Calculated properties

- wurtzite ZnO with Li on 25% of the cation sites and Ga on 25% of the cation sites, stress-free, one quasi-random Zn24Li12Ga12O48 cell: r²SCAN+rVV10 effective coordination number of O 3.8, mean bond length of O 1.925 Å
- otherwise H-terminated Si(110), band of the umbrella of SiH3 bonded to Ge (one mode per cell) at the reacting site before the step SiH3* → SiH* + H2(g) (at two bonded surface atoms (Ge-SiH3 and Ge-H)), in-plane cell area of 1.3 nm²: PBEsol (remark: not checked against measurements) infrared intensity (per cell, field normal to the surface) 92 km/mol
- boron arsenide (space group F-43m, #216), under (111)[-1-12] shear, all other stress components relaxed: r2SCAN volume change (at 21% shear strain) 1.0 %, volume change (at 24.5% shear strain) 1.4 %, volume change (at 25.8% shear strain) 1.7 %, volume change (at 28% shear strain) 2.2 %, volume change (at 31.5% shear strain) 3.7 %
- wurtzite Al0.75Sc0.25N doped with Si (6.25% of cation sites), charge-compensated by cation vacancies (2.08% of cation sites), (0001) growth plane, 0% biaxial strain, disorder represented by a single quasi-random Al32Sc12Si3N48 supercell: r²SCAN+rVV10 (remark: not checked against measurements) longitudinal sound speed along c at open circuit 9.26 km/s
- decomposition of surface-bound CHC to surface-bound C2 and hydrogen adatom on Co(0001): r²SCAN+rVV10//rev-vdW-DF2 (remark: the same calculation in rev-vdW-DF2 missed its lab check) activation barrier from the adsorbed reactant 1.28 eV
- rutile GeO2 (space group P42/mnm), Ni on Ge's site, in its lowest form at each charge: HSE06 (remark: not checked against measurements) transition level above valence band (0/-1) 1.19 eV, pressure coefficient of the transition level's height above the valence band (0/-1) 29 meV/GPa, pressure coefficient of the transition level's depth below the conduction band (0/-1) 24 meV/GPa
- the reaction SiCl2N(CH3)2* → SiClN(CH3)2* + Cl* on Si-terminated tetragonal WSi2(112): optB88-vdW//rev-vdW-DF2 (remark: the same calculation in rev-vdW-DF2 missed its lab check) activation barrier from the adsorbed reactant 0.26 eV
- bare Ru(0001), bis(ethylcyclopentadienyl)ruthenium adsorbed on a full inhibitor layer of butanal (bound by butanal → C4H7O* + ½ H2; 3.8 per nm²), 1.57 nm² cell, gas at 10 Pa: transition-state theory on rev-vdW-DF2//r²SCAN+rVV10 (remark: not checked against measurements; with estimated vibrations) log10 of the equilibrium fractional coverage by the intact molecule, ignoring reactions (250 °C) -8.4
- gas-phase reaction ZnH(OMe) → ZnH + OMe: ωB97M-V//PBE0-D3(BJ) (remark: not checked against measurements) bond dissociation enthalpy at 298 K 356.6 kJ/mol, Gibbs energy of reaction at 298 K and 1 bar 315 kJ/mol, Gibbs energy of reaction at 500 K and 1 bar 285 kJ/mol, Gibbs energy of reaction at 700 K and 1 bar 256 kJ/mol
- gas-phase conversion of WF6 to W(CH3O)F5 via protonolysis by CH3OH with release of HF: r²SCAN-D4//ωB97X-D3(BJ) (remark: the same calculation in ωB97M-V missed its lab check on activation energies) activation enthalpy at 298 K (from separated reactants, singlet path) 41.7 kJ/mol
- SiO2/Si0.75Ge0.25(001) strained to Si, Si dangling bond (backed by two Si and one Ge, a centre of the Pb family) near the interface, 0.9 Å into the Si0.75Ge0.25 from interface 1, total charge +1, reaction: Si-H + H in a bond of the channel → bare Si + H2: r²SCAN + transition-state theory with a kT/h prefactor (remark: one path at one site in one model; the reactants have a lower arrangement; a lower spin state wasn't relaxed; the same calculation in HSE06 missed its lab check) log10 of the zero-point-corrected forward rate per second (at 125 °C) 2.3, log10 of the zero-point-corrected forward rate per second (at 400 °C) 6.9
- low-cristobalite SiO2(101) with single (non-geminal) silanols at an areal density of 4.9 nm⁻², ordered monolayer of the aminosilane C6H17NSi (O-H* + R-SiMe2(NMe2) → O-SiMe2R* + HNMe2, R = ethyl), coverage 2.45 molecules nm⁻², 2 per surface cell: optB88-vdW on rev-vdW-DF2 geometries (remark: not checked against measurements) reaction energy per molecule (from the uncoated surface and the gas, negative if favourable) -1.20 eV
- carbon (space group Fd-3m, #227), point defect Cu_C, charge +1, spin 1, about C3v symmetry, nucleus: Cu with 7 C at 1.79 to 2.48 Å, part of the defect and with the most spin: DD-PBE0 on HSE06 geometries (remark: not checked against measurements) quadrupole coupling eQVzz/h of ⁶³Cu -90.7 MHz
- gaseous tris(dimethylamido)(methyl)tin (SnMe(NMe2)3), Sn atom (bonded to 3 N and C), in the isolated-molecule limit: HSE06 ΔSCF on r²SCAN+rVV10 geometries core-level Sn 3d5/2 binding-energy shift (relative to Sn bonded to 4 C in gaseous SnMe4) 0.27 eV
- one Ru atom on free-standing pristine monolayer GaS: HSE06+rVV10 on r²SCAN+rVV10 geometries (remark: the same calculation in r2SCAN+rVV10 missed its lab check; the highest hop lies on one face, not in the crossing) energy relative to the free atom (at the transition state for passing through) -1.25 eV
- an O vacancy near the interface of amorphous HfO2 on monolayer WS2, 2.1 Å into the amorphous HfO2 from interface 1, at a site bonded to 3 Hf: TASK (remark: one site in one model; shallow levels aren't counted; a lower structure may be missing) stable charge across the gap of monolayer WS2 2 e